First-principles data

compound  symmetry  method  result
tetragonal FeIrPd  P4/nmm  DFT (r2SCAN)  ρλ product along the least favorable axis 21.1 ×10⁻¹⁶ Ω m²
monoclinic TiFePt₃  C2/c  DFT (r2SCAN)  mean atomic volume 15 Å3/atom
triclinic SrCo₂(PO₄)₂  P1̄  r2SCAN+U  E above hull 0.0 meV atom⁻¹; volumetric mass density 4.26 g/cm3
rhombohedral K₄BiPu₃Se₈  R3̄m  r2SCAN+rVV10  Bader volume averaged over K sites 21.5 Å^3; Bader volume averaged over Bi sites 24.0 Å^3; Bader volume averaged over Pu sites 21.9 Å^3; Bader volume averaged over Se sites 38.0 Å^3
TaCoB  Pmmn  DFT (r2SCAN)  average net Bader charge per Ta atom 1.47 e; average net Bader charge per Co atom -0.30 e; average net Bader charge per B atom -1.17 e
Y4Pd3Au  Pmm2  DFT (r2SCAN)  theoretical E_g (with SOC) 0.00 eV
orthorhombic Y₂PdGe₆  Amm2  DFT (r2SCAN)  optical reflectivity R at 450 nm 56 %; optical reflectivity R at 550 nm 59 %; optical reflectivity R at 633 nm 61 %; optical reflectivity R at 650 nm 61 %
hexagonal LaY₁₁  P6/mmm  DFT (r2SCAN)  volume dependence of the magnetic moment, ∂ln m/∂ln V 1.11; bulk modulus B 36.9 GPa